Computed values

DFT-LDA gives Zn4MgS2O3 (Cm) (remark: doubtful: it includes the strain energy of another functional's geometry) a formation enthalpy of -1.5 eV/atom.
r2SCAN meta-GGA predicts that NiPtGeSi (P2_1/m) has a formation enthalpy of -0.5 eV/atom.
GGA-PBEsol predicts that NiPtGe2 (P2_1/m) has a formation enthalpy of -0.4 eV/atom.
GGA-PBEsol gives Sc3AlInN5 (Cm) a formation enthalpy of -1.4 eV/atom.
PET-OMAD-S (machine-learned potential) predicts that ordered Si0.5Ge0.4Sn0.1 (R3m) has a formation enthalpy of 0.1 eV/atom.
GGA-PBEsol gives YSc2N3 (Cmcm) (remark: doubtful: it includes the strain energy of another functional's geometry) a formation enthalpy of -2.0 eV/atom.
PET-MAD-S 1.6 (machine-learned potential) predicts that W6Ta (C2/m) has a formation enthalpy of 0.0 eV/atom.
GGA-PBEsol predicts that TaAgO3 (R-3c) has a formation enthalpy of -2.0 eV/atom.
r2SCAN meta-GGA predicts that In2Ga4AsP5 (Cm) has a formation enthalpy of -0.4 eV/atom.
DFT-LDA predicts that MnBi (P63/mmc) (remark: doubtful: it includes the strain energy of another functional's geometry) has a formation enthalpy of 0.5 eV/atom. In experiments on it, the formation enthalpy is -0.104 eV/atom (NiAs type, 298 K).
r2SCAN+rVV10 predicts that NiTiZr2Si4 (Pm) (remark: doubtful: it includes the strain energy of another functional's geometry) has a formation enthalpy of -0.7 eV/atom.
GGA-PBEsol gives NiPt2Co (Pmmm) a formation enthalpy of -0.1 eV/atom.
r2SCAN meta-GGA predicts that PtCs2F6 (Fm-3m) has a formation enthalpy of -2.4 eV/atom.
GGA-PBE gives Ti3Co3Si2Ge (P-6) a formation enthalpy of -0.7 eV/atom.
r2SCAN meta-GGA gives AlGa3In2Sb6 (Cm) a formation enthalpy of -0.2 eV/atom.
revTPSS gives Nb2ZrHfO8 (P422) (remark: doubtful: it includes the strain energy of another functional's geometry) a formation enthalpy of -2.9 eV/atom.
GGA-PBE gives HfTi2GeO8 (Pm) a formation enthalpy of -2.7 eV/atom.
DFT-LDA predicts that ZrHfSi2O8 (I-4m2) has a formation enthalpy of -3.6 eV/atom.
DFT-LDA gives Y3LiS3TeSe (P-6) a formation enthalpy of -1.4 eV/atom.
PBE+D3(BJ) gives VSnSe4 (P2/m) a formation enthalpy of -0.5 eV/atom.
SevenNet-0 (machine-learned potential) gives LaBiScAlO6 (I-4) a formation enthalpy of -2.8 eV/atom.
PET-OMAD-S (machine-learned potential) predicts that SnAl3Y2Si (Cm) has a formation enthalpy of -0.5 eV/atom.
GGA-PBE predicts that HfZrAl6 (I4mm) (remark: doubtful: it includes the strain energy of another functional's geometry) has a formation enthalpy of -0.4 eV/atom.
MACE-MPA-0 (machine-learned potential) gives K2ZnCdO3 (P21) a formation enthalpy of -1.4 eV/atom.